Q: What does r2SCAN + SOC give for holes in SrCuSbTe3 in P21/m (remark: The undoped crystal's own electrons and holes change the coefficient by 10 μV/K or more up to 10¹⁹ per cm³ at 600 K and up to 10²⁰ at 900 K, and the second set's often at heavier doping and lower temperature too. Those values, of which some even have their sign reversed, hang on the gap, and on giving electrons and holes the same relaxation time. r2SCAN usually makes a gap too narrow. HSE06 gives these bands a gap of 0.89 eV)?
A: The Seebeck coefficient at 600 K and a carrier concentration of 1e+18 cm⁻³ is 14 μV K⁻¹, the Seebeck coefficient at 600 K and a carrier concentration of 1e+19 cm⁻³ is 400 μV K⁻¹, the Seebeck coefficient at 600 K and a carrier concentration of 1e+20 cm⁻³ is 236 μV K⁻¹ and the Seebeck coefficient at 600 K and a carrier concentration of 1e+21 cm⁻³ is 19 μV K⁻¹.

Task: estimate the HSE06 + SOC result for GeTe in Pnma.
Answer: intrinsic a-axis conductivity normalised by the relaxation time τ at room temperature 0.00043 ×10¹⁸ per Ω m s, intrinsic a-axis conductivity normalised by the relaxation time τ at 600 K 0.12 ×10¹⁸ per Ω m s, intrinsic a-axis conductivity normalised by the relaxation time τ at 900 K 1.0 ×10¹⁸ per Ω m s, undoped conductivity σ along lattice vector b divided by scattering time τ at room temperature 0.00016 ×10¹⁸ per Ω m s, undoped conductivity σ along lattice vector b divided by scattering time τ at 600 K 0.047 ×10¹⁸ per Ω m s and undoped conductivity σ along lattice vector b divided by scattering time τ at 900 K 0.42 ×10¹⁸ per Ω m s